Task: estimate the PBEsol result for Ta<sub>2</sub>SiC (#194).
Answer: C33 364.2 GPa, C44 215.7 GPa, Poisson's ratio (Voigt–Reuss–Hill average) 0.276, isotropic aggregate V<sub>P</sub> 5.729 km s⁻¹, transverse acoustic velocity v<sub>T</sub> in polycrystalline form 3.187 km s⁻¹ and Debye temperature Θ<sub>D</sub> from the average sound velocity 443.5 K

Q: What does HSE06 give for InB<sub>3</sub>P<sub>2</sub>Sb<sub>2</sub> (#115)?
A: The C33 is 209.3 GPa, the C44 is 89.46 GPa, the Poisson's ratio (Voigt–Reuss–Hill average) is 0.203, the Vickers hardness (empirical model) is 11.76 GPa, the isotropic aggregate V<sub>P</sub> is 6.302 km s⁻¹ and the transverse acoustic velocity v<sub>T</sub> in polycrystalline form is 3.848 km s⁻¹.

Q: What does HSE06 give for KLaBaF<sub>6</sub> (#143)?
A: The C33 is 87.66 GPa, the C44 is 27.16 GPa, the Poisson's ratio (Voigt–Reuss–Hill average) is 0.262, the isotropic aggregate V<sub>P</sub> is 4.291 km s⁻¹, the transverse acoustic velocity v<sub>T</sub> in polycrystalline form is 2.437 km s⁻¹ and the Debye temperature Θ<sub>D</sub> from the average sound velocity is 315.8 K.

Q: What does rVV10 give for ZrMo<sub>3</sub>Se<sub>2</sub>Te<sub>6</sub> (#156)?
A: The C33 is 49.64 GPa, the C44 is 10.98 GPa and the Poisson's ratio (Voigt–Reuss–Hill average) is 0.310.

Q: What does PBEsol give for NaSrGaF<sub>6</sub> (#149)?
A: The C33 is 70.76 GPa, the C44 is 36.62 GPa, the Poisson's ratio (Voigt–Reuss–Hill average) is 0.308, the isotropic aggregate V<sub>P</sub> is 4.938 km s⁻¹, the transverse acoustic velocity v<sub>T</sub> in polycrystalline form is 2.599 km s⁻¹ and the Debye temperature Θ<sub>D</sub> from the average sound velocity is 354.4 K.

Q: What does r2SCAN give for Sc<sub>2</sub>Co<sub>3</sub>Ir (#166)?
A: The C33 is 314.0 GPa, the C44 is 81.67 GPa, the Poisson's ratio (Voigt–Reuss–Hill average) is 0.317, the isotropic aggregate V<sub>P</sub> is 5.718 km s⁻¹, the transverse acoustic velocity v<sub>T</sub> in polycrystalline form is 2.960 km s⁻¹ and the Debye temperature Θ<sub>D</sub> from the average sound velocity is 410.4 K.

Q: What does PBEsol give for BaSrBiBr (R-3m)?
A: The C33 is 31.72 GPa, the C44 is 15.57 GPa, the highest Γ-point phonon frequency of the simulation cell is 124.0 1/cm, the Poisson's ratio (Voigt–Reuss–Hill average) is 0.324, the isotropic aggregate V<sub>P</sub> is 2.777 km s⁻¹ and the transverse acoustic velocity v<sub>T</sub> in polycrystalline form is 1.419 km s⁻¹.

Q: What does PBEsol give for V<sub>3</sub>GaC<sub>2</sub> (#194)?
A: The C33 is 380.6 GPa, the C44 is 167.8 GPa, the Poisson's ratio (Voigt–Reuss–Hill average) is 0.213, the isotropic aggregate V<sub>P</sub> is 8.157 km s⁻¹, the transverse acoustic velocity v<sub>T</sub> in polycrystalline form is 4.928 km s⁻¹ and the Debye temperature Θ<sub>D</sub> from the average sound velocity is 737.8 K.

Q: What does PBEsol give for NbNiGe (P63mc)?
A: The C33 is 256.0 GPa, the C44 is 92.18 GPa, the orientationally averaged unscreened plasma frequency is 2.499 eV, the Drude ħω_p (ab-plane component) is 1.451 eV, the intraband plasma frequency ω<sub>p</sub> (E ∥ c) is 3.811 eV and the product of resistivity and electron mean free path, averaged over directions is 21.55 10⁻¹⁶ Ω m².

Q: What does HSE06 give for Ti<sub>4</sub>HfRu (#123)?
A: The C33 is 185.1 GPa, the C44 is 83.05 GPa, the Poisson's ratio (Voigt–Reuss–Hill average) is 0.269, the isotropic aggregate V<sub>P</sub> is 5.609 km s⁻¹, the transverse acoustic velocity v<sub>T</sub> in polycrystalline form is 3.151 km s⁻¹ and the Debye temperature Θ<sub>D</sub> from the average sound velocity is 405.1 K.

Q: What does HSE06 give for Ca<sub>2</sub>LaAlN (#123)?
A: The C33 is 116.3 GPa, the C44 is 48.59 GPa, the Poisson's ratio (Voigt–Reuss–Hill average) is 0.230, the isotropic aggregate V<sub>P</sub> is 5.565 km s⁻¹, the transverse acoustic velocity v<sub>T</sub> in polycrystalline form is 3.295 km s⁻¹ and the Debye temperature Θ<sub>D</sub> from the average sound velocity is 373.3 K.

Q: What does r2SCAN+rVV10 give for InPbCrF<sub>6</sub> (#143)?
A: The C33 is 26.94 GPa, the C44 is 16.28 GPa, the highest spin moment of any atom is 2.540 μB and the Poisson's ratio (Voigt–Reuss–Hill average) is 0.277.

Q: What does PBEsol give for Sc<sub>2</sub>AsS (#194)?
A: The C33 is 185.8 GPa, the C44 is 79.49 GPa, the Poisson's ratio (Voigt–Reuss–Hill average) is 0.232, the isotropic aggregate V<sub>P</sub> is 6.472 km s⁻¹, the transverse acoustic velocity v<sub>T</sub> in polycrystalline form is 3.822 km s⁻¹ and the Debye temperature Θ<sub>D</sub> from the average sound velocity is 474.8 K.

Q: What does PBEsol give for Ag<sub>2</sub>CuSbSe<sub>4</sub> (#121)?
A: The C33 is 75.45 GPa, the C44 is 20.99 GPa, the Poisson's ratio (Voigt–Reuss–Hill average) is 0.392, the isotropic aggregate V<sub>P</sub> is 3.619 km s⁻¹, the transverse acoustic velocity v<sub>T</sub> in polycrystalline form is 1.523 km s⁻¹ and the Debye temperature Θ<sub>D</sub> from the average sound velocity is 175.3 K.

Task: estimate the PBEsol result for CaIr<sub>2</sub>SiSn (#107).
Answer: C33 174.8 GPa, C44 58.46 GPa, Poisson's ratio (Voigt–Reuss–Hill average) 0.272, isotropic aggregate V<sub>P</sub> 4.578 km s⁻¹, transverse acoustic velocity v<sub>T</sub> in polycrystalline form 2.560 km s⁻¹ and Debye temperature Θ<sub>D</sub> from the average sound velocity 319.6 K

Task: estimate the r2SCAN result for Ru<sub>3</sub>HgSiGe (#139).
Answer: C33 279.6 GPa, C44 61.78 GPa, Poisson's ratio (Voigt–Reuss–Hill average) 0.334, isotropic aggregate V<sub>P</sub> 5.109 km s⁻¹, transverse acoustic velocity v<sub>T</sub> in polycrystalline form 2.549 km s⁻¹ and Debye temperature Θ<sub>D</sub> from the average sound velocity 350.9 K

Task: estimate the HSE06 result for BaPdP (#194).
Answer: C33 113.5 GPa, C44 29.56 GPa, Poisson's ratio (Voigt–Reuss–Hill average) 0.322, isotropic aggregate V<sub>P</sub> 4.205 km s⁻¹, transverse acoustic velocity v<sub>T</sub> in polycrystalline form 2.156 km s⁻¹ and Debye temperature Θ<sub>D</sub> from the average sound velocity 248.2 K

Q: What does PBEsol give for V<sub>2</sub>WB<sub>6</sub> (#166)?
A: The C33 is 495.1 GPa, the C44 is 211.1 GPa, the Poisson's ratio (Voigt–Reuss–Hill average) is 0.217, the isotropic aggregate V<sub>P</sub> is 8.701 km s⁻¹, the transverse acoustic velocity v<sub>T</sub> in polycrystalline form is 5.228 km s⁻¹ and the Debye temperature Θ<sub>D</sub> from the average sound velocity is 859.7 K.

Task: estimate the rev-vdW-DF2 result for InGeBiS (P3m1).
Answer: C33 31.35 GPa, C44 15.35 GPa and Poisson's ratio (Voigt–Reuss–Hill average) 0.272

Q: What does LDA give for Cd<sub>6</sub>SeS<sub>5</sub> (#189)?
A: The C33 is 166.7 GPa, the C44 is 11.60 GPa, the Poisson's ratio (Voigt–Reuss–Hill average) is 0.406, the isotropic aggregate V<sub>P</sub> is 4.331 km s⁻¹, the transverse acoustic velocity v<sub>T</sub> in polycrystalline form is 1.725 km s⁻¹ and the Debye temperature Θ<sub>D</sub> from the average sound velocity is 215.2 K.

Q: What does PBEsol give for SrCu<sub>2</sub>Al<sub>3</sub> (#191)?
A: The C33 is 181.3 GPa, the C44 is 67.24 GPa, the Poisson's ratio (Voigt–Reuss–Hill average) is 0.212, the isotropic aggregate V<sub>P</sub> is 5.905 km s⁻¹, the transverse acoustic velocity v<sub>T</sub> in polycrystalline form is 3.568 km s⁻¹ and the Debye temperature Θ<sub>D</sub> from the average sound velocity is 451.3 K.

Q: What does HSE06 give for Pt<sub>4</sub>Zn<sub>3</sub>Al (#139)?
A: The C33 is 262.7 GPa, the C44 is 80.16 GPa, the Poisson's ratio (Voigt–Reuss–Hill average) is 0.313, the isotropic aggregate V<sub>P</sub> is 4.537 km s⁻¹, the transverse acoustic velocity v<sub>T</sub> in polycrystalline form is 2.369 km s⁻¹ and the Debye temperature Θ<sub>D</sub> from the average sound velocity is 325.4 K.

Task: estimate the PBEsol result for MoPt<sub>2</sub>Au<sub>2</sub> (#164).
Answer: C33 313.0 GPa, C44 35.12 GPa, Poisson's ratio (Voigt–Reuss–Hill average) 0.396, isotropic aggregate V<sub>P</sub> 3.946 km s⁻¹, transverse acoustic velocity v<sub>T</sub> in polycrystalline form 1.635 km s⁻¹ and Debye temperature Θ<sub>D</sub> from the average sound velocity 219.3 K

Task: estimate the PBEsol result for Ti<sub>3</sub>NbGa<sub>2</sub>N<sub>2</sub> (#156).
Answer: C33 302.4 GPa, C44 130.7 GPa, Poisson's ratio (Voigt–Reuss–Hill average) 0.239, isotropic aggregate V<sub>P</sub> 7.096 km s⁻¹, transverse acoustic velocity v<sub>T</sub> in polycrystalline form 4.155 km s⁻¹ and Debye temperature Θ<sub>D</sub> from the average sound velocity 584.1 K